At the r2SCAN+SOC level, a neutral germanium self-interstitial in tetragonal Ba₅Ge₂Bi (No. 140) (32-atom simulation cell, with respect to the elemental phases) (remark: doubtful: it includes the strain energy of another functional's geometry) shows a formation energy E_f of 0.1 eV.

According to SevenNet-0+D3(BJ) (machine-learned potential), a neutral titanium self-interstitial in monoclinic TiBr₂ (No. 12) (36-atom simulation cell, Ti-rich chemical potentials) has a formation energy E_f of 1.2 eV.

At the vdW-DF3-opt2 level, the (100) face of monoclinic Cd₂Zn₃S₅ (No. 5) (slab thickness = 17.6 Å) shows a calculated smallest direct gap of 1.016 eV.

According to HISS, Ba5Ta4O15 (P-3m1) has a calculated largest energy gap near the Fermi level of 5.392 eV and a calculated gap between the highest occupied and lowest unoccupied levels of 5.392 eV. In experiments on it, the band gap is 3.9 eV (layered perovskite type, powder).

At the PET-MAD-S 1.6 (machine-learned potential) level, the (100) face of tetragonal Ca₂BeN₂ (No. 139) (slab thickness = 3.5 Å) shows a surface energy γ of 1.1 J/m^2.

According to DFT-HSE06, bromine substituting for chlorine (2-fold site) in tetragonal KMnCl₃ (No. 140) (on 1 of 24 sublattice sites) has an a-axis lattice constant of 6.994 Å, a c-axis lattice parameter of 10.34 Å, a ⟨d⟩ from the doped site to its 2 NNs of 2.690 Å and a volumetric strain based on volume per atom of 0.616 %.

According to DFT-r2SCAN, trigonal Co₆PdNi (No. 156) has an a-axis lattice constant of 2.532 Å, a c-axis lattice parameter of 16.30 Å, a ρ of 9.521 g/cm3, a mean nearest-neighbor separation of 2.457 Å and a smallest interatomic separation of 2.423 Å.

At the DFT-HSE06 level, orthorhombic MgTiN₂ (No. 62) shows a calculated energy band gap of 1.7 eV.

According to DFT-HSE06, monoclinic Na₂Pb₂S₃ (No. 12) has an a-axis lattice constant of 14.06 Å, a b lattice parameter of 4.304 Å, a c-axis lattice parameter of 7.130 Å, a ρ of 4.566 g/cm3, a mean nearest-neighbor separation of 2.683 Å and a lattice parameter β (conventional cell) of 110.2 degrees.

According to Hartree-Fock, tetragonal CdZn₄O₅ (No. 82) has a median energy of optical transitions of 19.41 eV.

According to DD-r2SCANH, a neutral F interstitial in PbReF6 (R-3) (32-atom cell) has a calculated largest energy gap near the Fermi level of 4.264 eV, a calculated gap between the highest occupied and lowest unoccupied levels of 0.000 eV, a total spin moment per cell of 11 μB and a largest local spin magnetic moment μ_spin of 1.734 μB.

At the r2SCAN+rVV10 level, osmium substituting for iron in tetragonal ScCoFeSi₂ (No. 119) (on 1 of 5 sublattice sites) shows an electronic density of states near the Fermi level (within about 0.4 eV) of 0.509 states/eV per atom.

At the HSE03 level, the (112̄0) face of rhombohedral Ni₂CuAl₂ (No. 160) (slab thickness = 8.0 Å) shows a calculated energy band gap of 0.0 eV.

At the DFT-HSE06 level, the (010) face of orthorhombic Cd₃Zn₂Se₂Te₃ (No. 44) (slab thickness = 8.7 Å) shows a calculated smallest direct gap of 1.995 eV.

At the r2SCAN+D4+SOC level, the (100) face of tetragonal MgLaZn₂In (No. 119) (slab thickness = 6.6 Å) shows a surface energy γ of 1.2 J/m^2.

According to r2SCAN+D3(BJ), P substituting for Ge in La2GeI2 (R-3m) (1 in 7) (remark: doubtful) has a substitution energy of -1.8 eV.

At the AM05 level, nickel substituting for copper in orthorhombic BaCu₂Al₃ (No. 63) (on 1 of 8 sublattice sites) (remark: doubtful: it includes the strain energy of another functional's geometry) shows a substitution energy of -0.6 eV.

According to DFT-HSE06, Zn3InAlSe6 (R3) has an a-axis lattice constant of 6.980 Å and a c-axis lattice parameter of 19.66 Å.

According to BEEF-vdW, tungsten substituting for molybdenum in tetragonal MoMn₂Ga (No. 123) (W doping level: 25%) has an electronic density of states near the Fermi level (within about 0.4 eV) of 0.957 states/eV per atom, a spin polarization near the Fermi level of -34.55 % and a largest local spin magnetic moment μ_spin of 0.424 μB.

According to MS-PBEl, a neutral yttrium vacancy in tetragonal Y₄ZrN₅ (No. 87) (30-atom simulation cell, with respect to the elemental phases) (remark: doubtful: it includes the strain energy of another functional's geometry) has a formation energy E_f of 4.4 eV.

According to EAM (force field), the (001) surface of PtAg8 (I4/mmm) (6.0 Å film) has a surface energy γ of 1.1 J/m^2.

At the DFT (LDA) level, a neutral calcium self-interstitial in tetragonal CaSnN₂ (No. 122) (32-atom simulation cell, with respect to the elemental phases) (remark: doubtful: it includes the strain energy of another functional's geometry) shows a formation energy E_f of 1.7 eV.

According to DFT-PBEsol, the (0001) surface of Au (R-3m) (7.1 Å film) has an electronic density of states near the Fermi level (within about 0.2 eV) of 0.322 states/eV per atom.

At the DFT-PBEsol level, a neutral antimony antisite on the arsenic site (site 2 of 3) in tetragonal In₈As₇Sb (No. 121) (32-atom simulation cell, with respect to the elemental phases) shows a formation energy E_f of 0.4 eV.

At the DFT-HSE06 level, the (010) face of monoclinic CoCu₄Al₅ (No. 12) (slab thickness = 8.0 Å) shows a calculated energy band gap of 0.0 eV.

At the DFT-r2SCAN level, orthorhombic TaVGe (No. 62) shows an a-axis lattice constant of 6.590 Å, a b lattice parameter of 3.444 Å, a c-axis lattice parameter of 8.000 Å, a ρ of 11.14 g/cm3, a mean nearest-neighbor separation of 2.529 Å and a smallest interatomic separation of 2.474 Å.

At the DFT-PBEsol level, the (110) face of tetragonal Fe₃Co₂Ni₃ (No. 99) (slab thickness = 8.6 Å) shows an electronic density of states near the Fermi level (within about 0.2 eV) of 1.119 states/eV per atom, a spin polarization near the Fermi level of -58.79 % and a largest local spin magnetic moment μ_spin of 2.977 μB.

At the PBEsol+SOC level, the (110) surface of Cr5Ir (P4/mmm) (4.0 Å film) (remark: doubtful) shows an electronic density of states near the Fermi level (within about 0.2 eV) of 1.133 states/eV per atom, a largest local spin magnetic moment μ_spin of 1.594 μB and a maximum magnitude of the site-projected orbital moment of 0.096 μB.

According to SevenNet-0 (machine-learned potential), Mg12Sc (I4/mmm) has an incompressibility of 39 GPa.

At the DFT-r2SCAN level, a neutral F interstitial in SrCu3O4 (Pm-3n) (32-atom cell) shows an electronic density of states near the Fermi level (within about 0.4 eV) of 0.415 states/eV per atom.

At the HISS level, a neutral Pd vacancy (site 3 of 4) in Hf2Pd9Bi (P4/mmm) (24-atom cell) shows an electronic density of states near the Fermi level (within about 0.4 eV) of 0.310 states/eV per atom.

According to DFT-HSE06, the (11-20) surface of GaAl3P3As (P3m1) (7.8 Å film) has a calculated smallest direct gap of 2.550 eV.